First-principles data

compound & space group & system & method & remark & result \\
\hline
rhombohedral TaW2N3 & R32, rhombohedral & - & TPSS & - & energy of formation -0.45 eV per atom \\
triclinic K3ZnF6 & P-1, triclinic & +1.5% biaxial strain parallel to (001) & HSE03 & - & volume 17.0 Å³ per atom \\
TiMg & P4/nmm & - & PET-MAD-S 1.6 (machine-learned potential) & - & volume 19.7 Å³ per atom \\
Ba3SeTe2 & P-3m1 & - & GGA-PBEsol & - & volume 39.6 Å³ per atom \\
orthorhombic TaHfMo2P4 & Pmm2, orthorhombic & - & r2SCAN meta-GGA & - & volume 15.6 Å³ per atom \\
MnPt2Ni2 & C2/m & - & GGA-PBEsol & not the ground state & bulk modulus 209 GPa \\
TeSe3O8 & Ama2 & -3% uniaxial strain along [010], other dimensions held & PET-OMat-S+D3(BJ) (machine-learned potential) & - & lowest optical phonon at the zone centre (negative if imaginary) -53.19 cm⁻¹ \\
tetragonal BaSrCa2O4 & P4/mmm, tetragonal & - & GGA-PBEsol & - & mean electronic relative permittivity 4.013; long-wavelength refractive index (mean over directions) 2.003; birefringence (extraordinary less ordinary index) 0.001 \\